Calculated properties

formula  case  functional  result
gaseous RuHCl2⁺  triplet, cation of: dichlorohydridoruthenium  ωB97X-D3(BJ)  ZPE correction 0.275 eV
gaseous NbOF  name: fluorooxoniobium  ωB97X-D3(BJ)  ZPE correction 0.117 eV
gaseous MgI(OH)  name: hydroxoiodomagnesium  ωB97X-D3(BJ)  ZPE correction 0.356 eV; minimum harmonic frequency ω$_{min}$ 114 cm-1; maximum harmonic vibrational wavenumber 4086 cm-1
gaseous SnCl2(NEtMe)⁻  singlet, anion of: dichloro(ethylmethylamido)tin  ωB97X-D3(BJ)  ZPE correction 3.042 eV